Crystal; Symmetry; System; Theory; Remark; Nominal tensile strain at the stress maximum [%]
gallium nitride (GaN); No. 216; tensile loading in the [100] direction, uniaxial stress state; DFT (PBEsol); "not checked against measurements; in r2SCAN an instability sets in before the peak"; 40
zinc sulphide (ZnS); No. 186; hexagonal wurtzite, tensile loading parallel to [2-1-10], cell otherwise free to deform; r2SCAN meta-GGA; not checked against measurements; 25